{"formula": "cadmium tin zinc oxide Cd2Sn3ZnO6", "sg": "Cm", "case": "neutral missing oxygen atom (VO) (next to 1 Cd, 2 Sn and 1 Zn), 24-atom simulation cell, with respect to the elemental phases", "xc": "r²SCAN+rVV10", "defect formation energy [eV]": 3.63}
{"formula": "Ba2Au3Sn4Ge", "sg": "P-4m2", "case": "neutral Sn vacancy (site 1 of 3), 30-atom cell, from the pure elements", "xc": "SevenNet-l3i5 (machine-learned potential)", "defect formation energy [eV]": 0.72}
{"formula": "titanium tantalum tungsten nitride TiTa3W2N6", "sg": "P3m1", "case": "neutral missing tungsten atom (VW) (site 1 of 2), 48-atom simulation cell, with respect to the elemental phases", "xc": "N12", "remark": "doubtful: it includes the strain energy of another functional's geometry", "defect formation energy [eV]": -1.22}
{"formula": "ScNb2Si2", "sg": "P4/mbm", "case": "neutral Nb vacancy, 30-atom cell, from the pure elements", "xc": "r²SCAN+D3(BJ)+SOC", "defect formation energy [eV]": 4.00}
{"formula": "Sc2K2As2O", "sg": "I4/mmm", "case": "neutral missing oxygen atom (VO), 35-atom simulation cell, with respect to the elemental phases", "xc": "DFT (PBEsol)", "defect formation energy [eV]": 6.26}
{"formula": "PtSbS", "sg": "P213", "case": "neutral antisite sulfur on the platinum sublattice (SPt), 24-atom simulation cell, with respect to the elemental phases", "xc": "DFT (r2SCAN)", "defect formation energy [eV]": 2.12}
{"formula": "CuAl2Se4", "sg": "P-42m", "case": "neutral Al vacancy, 28-atom cell, from the pure elements", "xc": "r²SCAN+SOC", "remark": "doubtful: it includes the strain energy of another functional's geometry", "defect formation energy [eV]": 3.77}
{"formula": "Tl2MnSiSe4", "sg": "I-42m", "case": "neutral Tl-on-Si antisite, 32-atom cell, from the pure elements", "xc": "MACE-MPA-0 (machine-learned potential)", "remark": "not the ground state", "defect formation energy [eV]": 1.22}
{"formula": "SnSi5C2Ge4", "sg": "P3m1", "case": "neutral Ge vacancy (site 2 of 4), 36-atom cell, from the pure elements", "xc": "DFT (r2SCAN)", "defect formation energy [eV]": 2.81}
{"formula": "La4SbTe7", "sg": "P-4m2", "case": "neutral La vacancy (next to 9 Te), 24-atom cell, from the pure elements", "xc": "hybrid DFT (HSE06)", "remark": "doubtful: it includes the strain energy of another functional's geometry", "defect formation energy [eV]": 6.47}
{"formula": "Ba3Sr3Ca8", "sg": "P-1", "case": "neutral Ca vacancy (next to 4 Ba, 6 Ca and 2 Sr), 28-atom cell, from the pure elements", "xc": "MACE-MPA-0 (machine-learned potential)", "defect formation energy [eV]": 0.89}
{"formula": "LaBSiO5", "sg": "P31", "case": "neutral Si interstitial, 24-atom cell, from the pure elements", "xc": "DFT (PBEsol)", "defect formation energy [eV]": 4.88}
{"formula": "Fe6SiGe2", "sg": "P31m", "case": "neutral Fe vacancy (13-fold site), 27-atom cell, from the pure elements", "xc": "hybrid DFT (HSE06)", "remark": "doubtful: it includes the strain energy of another functional's geometry", "defect formation energy [eV]": 0.54}
{"formula": "Rh-Co-Ni compound RhCo2Ni9", "sg": "P4/mmm", "case": "neutral missing nickel atom (VNi) (site 2 of 4), 48-atom simulation cell, with respect to the elemental phases", "xc": "DFT (r2SCAN)", "defect formation energy [eV]": 1.74}
{"formula": "In3Ga3AlSb7", "sg": "Cm", "case": "neutral Ga-on-Sb antisite (site 6 of 7), 42-atom cell, from the pure elements", "xc": "hybrid DFT (HSE06)", "remark": "doubtful", "defect formation energy [eV]": 1.57}
{"formula": "Sc6Mg2CO", "sg": "Fm-3m", "case": "neutral missing oxygen atom (VO), 40-atom simulation cell, with respect to the elemental phases", "xc": "DFT-LDA", "remark": "doubtful: it includes the strain energy of another functional's geometry", "defect formation energy [eV]": 7.04}
{"formula": "zinc bismuth fluoride ZnBi2F12", "case": "neutral missing fluorine atom (VF) (site 3 of 6) in a sheet, 30-atom simulation cell, with respect to the elemental phases", "xc": "DFT (PBEsol)", "defect formation energy [eV]": 1.75}
{"formula": "Zr4CO", "sg": "Pnc2", "case": "neutral missing zirconium atom (VZr) (next to 2 C and 1 O), 24-atom simulation cell, with respect to the elemental phases", "xc": "optPBE-vdW", "remark": "doubtful: it includes the strain energy of another functional's geometry", "defect formation energy [eV]": 3.67}
{"formula": "TiHf3C2N2", "sg": "C2/m", "case": "neutral missing carbon atom (VC) (next to 6 Hf), 48-atom simulation cell, with respect to the elemental phases", "xc": "hybrid DFT (HSE06)", "remark": "doubtful: it includes the strain energy of another functional's geometry", "defect formation energy [eV]": 1.24}
{"formula": "Al4In2PSb5", "sg": "P1", "case": "neutral missing indium atom (VIn) (next to 1 P and 3 Sb), 24-atom simulation cell, with respect to the elemental phases", "xc": "DFT (r2SCAN)", "remark": "doubtful", "defect formation energy [eV]": 2.90}
{"formula": "sodium barium tantalum oxide NaBaTa2O6", "sg": "Cmmm", "case": "neutral antisite sodium on the tantalum sublattice (NaTa), 30-atom simulation cell, with respect to the elemental phases", "xc": "DFT (PBEsol)", "defect formation energy [eV]": 4.58}
{"formula": "MnB2TiO6", "sg": "R-3", "case": "neutral lithium at an interstitial site (Li(i)), 40-atom simulation cell, with respect to the elemental phases", "xc": "hybrid DFT (HSE06)", "remark": "doubtful: it includes the strain energy of another functional's geometry", "defect formation energy [eV]": 0.53}
{"formula": "Zr-Rh-Cu compound ZrRh2Cu", "sg": "Fm-3m", "case": "neutral antisite zirconium on the copper sublattice (ZrCu), 32-atom simulation cell, with respect to the elemental phases", "xc": "DFT (r2SCAN)", "defect formation energy [eV]": -2.03}
{"formula": "Mn-Fe-Co-Ni compound MnFe5CoNi", "sg": "Immm", "case": "neutral missing nickel atom (VNi), 32-atom simulation cell, with respect to the elemental phases", "xc": "PET-OMat-S (machine-learned potential)", "defect formation energy [eV]": 1.65}
{"formula": "indium gallium aluminum nitride In2GaAl5N8", "sg": "Cm", "case": "neutral missing nitrogen atom (VN) (site 7 of 8), 32-atom simulation cell, with respect to the elemental phases", "xc": "PET-OMat-S+D3(BJ) (machine-learned potential)", "defect formation energy [eV]": 3.29}
{"formula": "Nb3Rh", "sg": "P4/mmm", "case": "neutral Nb-on-Rh antisite, 32-atom cell, Nb-rich", "xc": "PET-MAD-S 1.6 (machine-learned potential)", "defect formation energy [eV]": -0.33}
{"formula": "CoPtSi", "sg": "F-43m", "case": "neutral Co vacancy, 24-atom cell, from the pure elements", "xc": "DFT (PBEsol)", "defect formation energy [eV]": 1.08}
{"formula": "scandium indium sulfide ScIn2S4", "sg": "Imma", "case": "neutral missing sulfur atom (VS) (next to 2 In and 2 Sc), 28-atom simulation cell, with respect to the elemental phases", "xc": "DFT (PBEsol)", "defect formation energy [eV]": 1.87}
{"formula": "CuLaBaS2Se", "sg": "Cmcm", "case": "neutral antisite copper on the sulfur sublattice (CuS), 36-atom simulation cell, with respect to the elemental phases", "xc": "hybrid DFT (HSE06)", "remark": "doubtful: it includes the strain energy of another functional's geometry", "defect formation energy [eV]": 5.23}
{"formula": "SrLi2AsH", "sg": "Cmcm", "case": "neutral missing strontium atom (VSr), 40-atom simulation cell, with respect to the elemental phases", "xc": "PBEsol+D3(BJ)", "remark": "doubtful: it includes the strain energy of another functional's geometry", "defect formation energy [eV]": 4.09}
{"formula": "lithium scandium ruthenium oxide LiSc2RuO6", "sg": "P21/c", "case": "neutral missing oxygen atom (VO) (site 2 of 3), 40-atom simulation cell, with respect to the elemental phases", "xc": "DFT (r2SCAN)", "remark": "not the ground state", "defect formation energy [eV]": 3.99}
{"formula": "HfSeTe", "sg": "P1", "case": "neutral missing selenium atom (VSe) (site 1 of 5), 30-atom simulation cell, with respect to the elemental phases", "xc": "PET-OMAD-S (machine-learned potential)", "remark": "doubtful: it includes the strain energy of another functional's geometry", "defect formation energy [eV]": 3.36}